{"compound": "MgAg2", "space_group": "#63", "method": "r2SCAN meta-GGA", "unscreened Drude ħω_p [eV]": 7.99, "minimum unscreened ħω_p over polarizations [eV]": 7.58, "energy of the lowest plasmon mode [eV]": 7.57, "plasmonic quality factor −ε_1/ε_2 at 633 nm": 3.1, "percentage of solar radiation absorbed by an opaque slab [%]": 14, "T_lum (film thickness 10 nm) [%]": 45}
{"compound": "CuCr4O12", "space_group": "#5", "method": "HSE06 hybrid DFT", "max abs(m) in Cu atomic spheres [μB]": 0.76, "max abs(m) in Cr atomic spheres [μB]": 0.73, "max abs(m) in O atomic spheres [μB]": 0.11}